At the r²SCAN level, interstitial H in HfSiO4 [I41/amd] (charge -1, C2h symmetry, local vibrational mode: the highest of 2) (remark: rough, as the stretch pulls hard on its neighbours) shows a harmonic frequency shift on replacing the defect's hydrogen with deuterium of -622.2 cm-1 and a harmonic H/D frequency ratio with the defect's H replaced by D of 1.394.
According to PBEsol on HSE06 geometries, a defect pair of Cl at the O position and a vacant Al site (ClO–VAl) in α-alumina (charge -1, spin 1/2, about C1 symmetry, nucleus: Al with 6 O at 1.76 to 2.08 Å, 1.95 Å from the atom with the most spin) (remark: the isotropic part lacks core polarization) has an isotropic hyperfine parameter a for ²⁷Al of -13.3 MHz and an axial part b of the aluminum-27 hyperfine interaction (A∥ = A_iso + 2b) of 0.61 MHz.
According to ωB97X-D3(BJ), gaseous GeCl3(NEtMe) (name: trichloro(ethylmethylamino)germane) has a maximum bond angle θ(Cl-Ge-N) of 114 deg.
According to ωB97M-V/SMD//B3LYP-D4, H3O⁺-mediated B–N bond hydrolysis in B(OH)2–NHSiH3 (SiBN cluster model) in aqueous solution (with 3 extra explicit water molecules and 1 M etchant, via an associative route) (remark: this method missed its lab check) has a G(reactant complex) − G(separated reactants) at 25 °C of 32.7 kJ/mol, a G(TS1) − G(separated reactants) for B–O formation at 25 °C of 48.4 kJ/mol, a free energy of intermediate 1 (adduct) at 25 °C with respect to the separated reactants of 21.3 kJ/mol, a ΔG of the second intermediate vs. separated reactants (adduct, 25 °C) of 33.4 kJ/mol, a G_rel of the 3rd TS (B-N bond-breaking step, T = 25 °C, zero at isolated reactants) of 41.1 kJ/mol and a Gibbs free energy change from the separated reactants to the product complex at 25 °C of -19.1 kJ/mol.
According to RPBE, a single Cu adatom on one layer of pseudomorphic Pd on Mo(110) (remark: the same calculation in r2SCAN+rVV10 missed its lab check on metal adatoms; the added element's arrangement is assumed) has a ΔE_ads from the free atom (negative = exothermic) of -2.270 eV.
At the harmonic transition-state theory on r2SCAN+rVV10//rev-vdW-DF2 level, the reaction NiCl* → Ni* + Cl* on Al/Ni-terminated NiAl(110) precovered with 6.4 CH per nm² (0.94 nm² cell) (remark: the same calculation in rev-vdW-DF2 missed its lab check on clean surfaces' barriers; the surface itself rearranges; the layer rearranges into a lower form than its reference; the layer has a lower arrangement that the search missed; counts from the reactant's rearranged layer) shows a log10 of the rate constant of the forward reaction in s⁻¹ at 200 °C of 9.3, a log10 of the rate constant of the forward reaction in s⁻¹ at 300 °C of 9.8 and a log10 of the rate constant of the forward reaction in s⁻¹ at 400 °C of 10.2.
According to HSE06 on r2SCAN geometries, an In atom (neighbours O at 2.04, 2.14, 2.14, 2.27 and 2.29 Å; nearest metal In at 3.28 Å; 2.6 Å from the defect) at an O vacancy (charge +1; the missing O was bonded to 2 In, 1 Ga and 1 Zn; nearest metals Zn at 1.9 Å, In at 2.2 Å, Ga at 2.4 Å, In at 2.6 Å and Zn at 3.1 Å) in amorphous phase of In-Ga-Zn-O with 2:1:2 cation stoichiometry (remark: not checked against measurements; a learned potential made the glass; it may ionize in a larger cell; this method's Ga and In couplings were 30 to 70% too small in two measured radicals; the isotropic part lacks core polarization; this form is never the stable one in HSE06) has an A_iso(¹¹⁵In) of 282 MHz, a principal ¹¹⁵In hyperfine coupling constant of least magnitude of 275 MHz, a ¹¹⁵In hyperfine coupling tensor principal component (intermediate in magnitude) of 276 MHz and a largest-magnitude principal value of the ¹¹⁵In hyperfine tensor of 295 MHz.
According to LDA on r2SCAN geometries, slip by 1/3[-12-10] on (10-10) in GaAs [P63mc] (between atomic planes 1.15 Å apart, between its closer planes) (remark: not checked against measurements) has an unstable stacking-fault energy, relaxed only along the normal of 1848 mJ/m².
According to transition-state theory on r2SCAN+rVV10, the reaction MoO2Cl* + H2 → MoHO2* + HCl on amorphous WO3 with 4.1 OH per nm² (a model of tungsten's native oxide), carrying the product of O-H* + MoO2Cl2 → O-MoO2Cl* + HCl (1.46 nm² cell, gas at 10 Pa) (remark: not checked against measurements; a lower path may exist; one patch of a glass that a learned potential made; the precursor's own reaction is doubtful) has an Arrhenius Ea of the reaction from the adsorbed state at 250 °C of 1.30 eV, a base-10 logarithm of the Arrhenius A factor for reaction from the adsorbed precursor state in s⁻¹ at 250 °C of 9.4, a lg(k/s⁻¹) for the reaction starting from the adsorbed state, 250 °C of -3.2, a common logarithm of the rate coefficient for the reverse process (per second) at 250 °C of 9.7 and a log10 of the reaction probability at 250 °C of -15.5.
At the transition-state theory with Eckart tunneling on CCSD(T)//ωB97X-D3(BJ) level, gas-phase CH3OH activation by MoCl4 through oxidative addition to yield MoH(CH3O)Cl4 (remark: the same calculation in ωB97M-V missed its lab check on rates; needs a change of spin, so may be far slower; may be far slower at low pressure; a path in another spin may be far faster; its basis overbinds saddles with such heavy atoms, so the barrier is probably too low) shows a singlet-channel log₁₀[k∞(100 °C)/(cm³ molecule⁻¹ s⁻¹)] of -39.8, a singlet-channel log₁₀[k∞(200 °C)/(cm³ molecule⁻¹ s⁻¹)] of -34.5, a singlet-channel log₁₀[k∞(300 °C)/(cm³ molecule⁻¹ s⁻¹)] of -30.9 and a singlet-channel log₁₀[k∞(400 °C)/(cm³ molecule⁻¹ s⁻¹)] of -28.4.
At the CCSD(T)//ωB97X-D3(BJ) level, gaseous CClBr2I (name: dibromochloroiodomethane) (remark: not checked against measurements; the ion is at best metastable) shows an adiabatic ionization energy (AIE) including structural rearrangement of the cation of 9.59 eV.
According to PBEsol + Boltzmann transport, rhombohedral SrCu2Ga [No. 166] (remark: the same calculation in r2SCAN missed its lab check) has a ρph along the a axis at 295 K of 9.59 μΩ-cm, a ρph along the c axis at 295 K of 63.6 μΩ-cm and a phonon-limited electrical resistivity at 295 K, averaged over directions of 13.4 μΩ-cm.
At the RPBE ΔSCF on r2SCAN+rVV10 geometries level, an F atom (in FN; bonded to N) of reacted NF3 (split into FN (on Cu) and 2 × F (on Cu)) on bare Cu(111) (coverage 1.14 per nm²) (remark: not checked against measurements; other products may be lower) shows a chemical shift of the fluorine 1s binding energy relative to fluorine bonded to nitrogen in NF3 vapour, corrected by adding the work function of the adsorbate-free surface of -5.72 eV.
At the HSE06 ΔSCF on r2SCAN geometries level, a Ga atom (neighbours O at 1.84, 1.85 and 1.90 Å; H at 1.53 Å; nearest metal Ga at 2.83 Å; 1.53 Å from the defect) at an O vacancy holding one H (charge -1; as H on metal; the missing O was bonded to 3 Ga; nearest metals Ga at 1.6 Å, Ga at 1.8 Å, Ga at 2.1 Å, Ga at 3.4 Å and Ga at 3.6 Å) in amorphous In-Ga-Zn oxide (In:Ga:Zn = 1:3:2) (remark: not checked against measurements; a learned potential made the glass; metals trap two of the electrons, and in HSE06 such forms are almost never as stable as charge +1; without the cell's charged background, about 0.2 eV higher per unit of positive charge) shows a Ga 2p chemical shift in binding energy, referenced to the average of all Ga sites in the defect-free film of -0.52 eV.
At the r2SCAN-D4/SMD//B3LYP-D4 with 12 explicit outer waters level, the aqueous complexation reaction [Fe(H2O)6]³⁺ + I⁻ = [FeI(H2O)5]²⁺ + H2O (remark: the same calculation in ωB97M-V/SMD missed its lab check; the method's mean absolute error on like measurements is 1.9 log units) shows a lg K for complex formation at 25 °C of -0.7.
According to PBEsol on HSE06 geometries, a vacant N site (VN) in β-silicon nitride [No. 176] (charge +2, spin 1/2, on the N site with 3 Si at a mean 1.73 Å, about Cs symmetry, nucleus: N with 3 Si at 1.68 to 1.76 Å, 4.71 Å from the atom with the most spin) (remark: this charge is never the stable one) has an a_iso(¹⁴N) of 11.2 MHz, an axial part b of the ¹⁴N hyperfine interaction (A∥ = a_iso + 2b) of 2.00 MHz, a ¹⁴N NQCC of -1.77 MHz and a Voronoi spin population of the atom of 0.042 electrons.
According to r2SCAN+rVV10//rev-vdW-DF2, CHNH2 adsorbed on Si-terminated ZrSi2(021) (axes c < a < b) (remark: the same calculation in rev-vdW-DF2 missed its lab check) has a formation energy taking CH4(g), NH3(g) and H2(g) as reference states of 0.78 eV.
According to r2SCAN on r2SCAN+rVV10 geometries, a C atom (bonded to 2 H, O and C) of intact adsorbed BuOH on hydroxylated m-HfO2(-111) with terminal and bridging OH coverages of 2.3 and 2.3 nm⁻² (coverage = 0.76/nm2) has a net Bader charge of the carbon atom in the ground state of 0.45 e, a net Bader charge of the core-ionized carbon atom, core-hole charge included of -0.57 e and a Bader electrons gained by the adsorbate upon core-hole creation (overestimates the charge transfer) of 0.13.
According to r²SCAN, one impact of a neutral 56 eV Ar atom on (0001) face of graphite (incident along the normal, aimed at a point 0.1 Å from the highest C atom, on a line that passes 0.10 Å from C at the top and 1.36 Å from C at the top, slab at 0 K, at the moment of the greatest force on the projectile) (remark: not checked against measurements; one trajectory, not a mean) has an E_pot relative to the resting slab plus the isolated projectile of 24.08 eV.
At the LDA level, polar orthorhombic Hf0.5Zr0.5O2 (space group 29) with cation-site Al at 6.25% and compensating O vacancies on 1.56% of the O sublattice (single-domain (001) epitaxial film at -2% in-plane biaxial strain, single Hf15Zr15Al2O63 SQS, 1 ∥ long axis, 3 ∥ polarization defined relative to the fluorite phase) (remark: not checked against measurements) shows an effective piezoelectric coefficient d33,f of a clamped film along the film normal of -1.36 pm/V.
At the r2SCAN+rVV10 level, one H2 molecule in fluorosilicate glass (SiOF) with 7% F (modelled as Si36F8O68) (at one cell's bottleneck, in a ring of 7 Si and 7 O atoms, centred 2.06 Å from the nearest atom of the undisturbed glass, closest contact H to O 2.37 Å) (remark: the glass is a bond-switching model) shows a hop length d over the migration barrier of 5.3 Å, a maximum net displacement of a glass atom in the jump over the barrier of 0.2 Å, an ETS − E(shallower site) for that single hop at coarser settings of 0.24 eV and a diffusion barrier of that individual hop from its more stable site, with coarser settings of 0.37 eV.
According to a mean-field microkinetic model on RPBE//rev-vdW-DF2 (worse than guessing on published processes), thermal ALD of IrSi on Si-terminated IrSi(011) (axes b < a < c) from IrF6, then SiH2I2 (doses: 10 Pa for 2 s then 100 Pa for 10 s, with 5 s purges) (remark: this model missed its lab check; depends on steps whose barriers are unknown; some by-products' volatility is assumed; saturation is unsure, as dense layers rebuild the surface; self-limited growth, off the film's composition) has a net Ir deposition per ALD cycle at 300 °C of 0.84 atoms/nm², a net Si deposition per ALD cycle at 300 °C of 0.00 atoms/nm², a net Ir deposition per ALD cycle at 400 °C of 2.3 atoms/nm² and a net Si deposition per ALD cycle at 400 °C of 0.29 atoms/nm².
According to rev-vdW-DF2, CH4* → CH3* + H* on C49 TiSi2(021) (Si-terminated, a < c < b setting) (remark: this method missed its lab check; the barrier may be too low, as DFT didn't follow the whole path) has an Ea from the adsorbed reactant of 1.43 eV and a transition-state energy relative to the gas-phase reactant of 1.31 eV.
According to optB88-vdW//r2SCAN+rVV10, MoO2Br2 adsorbed on a full inhibitor layer of bis(dimethylamino)dimethylsilane (bound by SiMe2(NMe2)2 → SiC4H12N* + C2H6N*; 1.1 per nm²), less one molecule per cell, on pristine TiN(100) (1.78 nm² supercell) (remark: not checked against measurements; its electronic state is in doubt) has an adsorption energy of the intact molecule, negative when bound of -4.59 eV.
According to HISS, a complex of added H and an O dangling bond (two Hf nearest neighbors) in the vicinity of the a-HfO2/single-layer WSe2 interface (1.5 Å into the a-HfO2 from interface 1) (remark: one site in one model; shallow levels aren't counted; a lower structure may be missing) has a charge state stable throughout the bandgap of single-layer WSe2 of 0.00 e.
At the HSE06 level, Nb substitutional at the Ti site of freestanding single-layer TiS3 (remark: such sites, shapes and spins missed their lab check) shows a μ_spin, net, at charge +1 of 0.0 Bohr magnetons, a d_min(Nb–S) in charge state +1 of 2.45 Å, a Bader charge on Nb (q = +1) of 1.99 e, a μ_spin, net, at charge 0 of 1 Bohr magnetons, a d_min(Nb–S) in charge state 0 of 2.49 Å and a Bader charge on Nb (q = 0) of 1.85 e.
According to transition-state theory on rev-vdW-DF2//r2SCAN+rVV10, the reaction PH3(g) → PH2* + H* (dissociative adsorption) at the two atoms of one dimer (bare Si and bare Si) on clean Si(001)-2×1 with one Ge atom just underneath the site (2.36 nm² surface cell) (remark: r2SCAN+rVV10 missed its lab check on barriers) has a log k (base 10, s⁻¹) referenced to the adsorbed state, T = 1000 °C of 10.1.
According to ωB97M-V//PBE0-D3(BJ), the gas-phase reaction Sn(NiPr2)4 → Sn(NHiPr)(NiPr2)3 + propene (remark: not checked against measurements) has a ΔH‡_298K for a single step of 260.1 kJ/mol, a Δ‡G (one step, 298 K, 1 bar) of 261 kJ/mol, a Δ‡G (one step, 500 K, 1 bar) of 261 kJ/mol and a Δ‡G (one step, 700 K, 1 bar) of 262 kJ/mol.
At the HISS level, a Si dangling bond (backed by two Si and one O) near the interface of Al2O3 on Si(001) (0.6 Å into the Si from interface 1, the upper (001) face of Si against Al2O3, total charge +1, reaction: Si-H + H in a bond of the channel → bare Si + H2) (remark: one path at one site in one model; an end point may not be fully relaxed; the path dips below its end; the same calculation in HSE06 missed its lab check) shows a final-state energy relative to the isolated neutral dangling bond, gas-phase H2 and a hole at the Si VBM of -0.54 eV.
At the RPBE on r2SCAN+rVV10 geometries level, a short-circuited thin-film capacitor of (001)-oriented P4mm PbTiO3 contacted by the SrO planes of two SrRuO3(001) electrodes (17 cation planes thick, ending in TiO2, cubic perovskite SrRuO3 strained to fit the film, abrupt single-domain model, with Sn in place of all the outermost cations at its top interface, polarized away from the top interface) (remark: not checked against measurements; sensitive to spin; carriers spilled into the film in r2SCAN+rVV10, so barriers and fields reflect a pinned band edge, not the interface; sensitive to spin in the reference capacitor; carriers spilled into the film in r2SCAN+rVV10, so barriers and fields reflect a pinned band edge, not the interface in the reference capacitor) shows a top-interface n-type SBH change from its stoichiometric value of -0.15 eV.
According to r²SCAN, a defect pair of a substitutional S dopant and a H interstitial (S_Ge–H_i) in diamond-cubic germanium (at the measured lattice, charge +1, atom: Ge with 1 S at 2.39 Å and 3 Ge at 2.43 to 2.47 Å, 2.4 Å from the defect) has a net Bader charge on Ge in the ground state of 0.26 e and a Δq_Bader(Ge) relative to the pristine bulk of 0.26 e.
According to rev-vdW-DF2 with spin-orbit coupling, an antiparallel WS2-on-MoS2 heterobilayer with AbA CbC stacking (notation starts at the bottom, capitals mark anions, common in-plane lattice imposed, charge added by symmetric dual gating, carriers thermalized at 300 K, structure kept fixed) (remark: not checked against measurements; rough if the carriers fill a light pocket) has an electron chemical potential referenced to the valence band maximum (VBM) at a hole density p2D = 3×10¹³ cm⁻² of -59 meV, an electron chemical potential referenced to the valence band maximum (VBM) at a hole density p2D = 1×10¹³ cm⁻² of -4 meV, an electron chemical potential referenced to the valence band maximum (VBM) at a hole density p2D = 0.3×10¹³ cm⁻² of 35 meV, an EF − EC at n = 0.3×10¹³ cm⁻² of -35 meV, an EF − EC at n = 1×10¹³ cm⁻² of -5 meV and an EF − EC at n = 3×10¹³ cm⁻² of 14 meV.